Calculated properties

With rev-vdW-DF2//r2SCAN+rVV10, we obtain for the etch step (*O)3SiCl + HF(g) + H2O(g) → (*O)2SiClF + *OH + H2O(g) (HF breaking the Si-O back bond, with H2O as the proton's relay) on α-cristobalite SiO2(101) with 4.9 Cl per nm² (1.63 nm² cell) (remark: not checked against measurements; a better way to the gas may need less; the product is barely a minimum) an energy required to desorb the volatile reaction product of 0.33 eV.